PbCdSnTeSe2 (Cm) was studied in DFT (PBEsol), where its ΔH_mix relative to PbCdSnTe₃ (Cm) and PbCdSnSe₃ (Cm) equals 8.472 meV/atom.